Computed values

With HSE, we obtain for americium diiodide (space group P2_1/c) a calculated smallest direct band-gap energy Eg,dir of 2.47 eV. With r2SCAN+rVV10, we obtain for C8H8N2O4 (space group P-1) a ΔEf of -0.28 eV per atom. Calculations on MnRh2Se4 (space group Fd-3m) with r²SCAN yield a conduction-band density-of-states effective mass of 0.73 m_0, an effective density of states in the conduction band at 300 K of 1.6e+19 cm⁻³, a gap to the next-higher conduction band in the same spin channel of 0.16 eV, an effective hole mass of 2.1 m_0, a DOS effective mass m*_DOS (holes) of 6.7 m_0 and a hole effective density of states (Nv) at 300 K of 4.3e+20 cm⁻³. Calculations on Ba6Bi2NF (space group Fm-3m) with r2SCAN+rVV10 yield a plasma frequency of 3.30 eV, a square root of the mean-square Fermi velocity of 4.82 ×10⁵ m/s and a product of resistivity and mean free path of 22.5 ×10⁻¹⁶ Ω m². Calculations on Gd3O4Br (space group Cmcm) with r²SCAN yield a 5d-projected electron count per Gd site in the occupied bands of 1.2, a gadolinium 5d band centre (filled states only, valence band top at zero) of -2.01 eV, a 4f-projected electron count per Gd site in the occupied bands of 7.1, a gadolinium 4f band centre (filled states only, valence band top at zero) of -2.04 eV, a 2p-projected electron count per O site in the occupied bands of 4.9 and an oxygen 2p band centre (filled states only, valence band top at zero) of -1.46 eV. Calculations on Ag3ZnIn8 (space group Pm-3m) with r²SCAN yield a single-crystal elastic constant C11 of 68.0 GPa, a single-crystal elastic constant C12 of 45.3 GPa and a single-crystal elastic constant C44 of 21.7 GPa. With r²SCAN, we obtain for Rh2HfAl (space group I4/mmm) (remark: metallic, and in good metals electrons carry most of the heat) a ratio of bulk to shear moduli (K/G) of 2.41, a longitudinal acoustic velocity of 5.35 km/s, a shear wave velocity of 2.76 km/s, an average sound velocity of 3.09 km/s, a T_Debye of 371 K and a lower limit of lattice thermal conductivity of 0.98 W m⁻¹ K⁻¹. Calculations on Cs2Ru(NO)Cl5·2H2O (space group P2_1/c) with HSE yield a calculated band gap of 3.47 eV.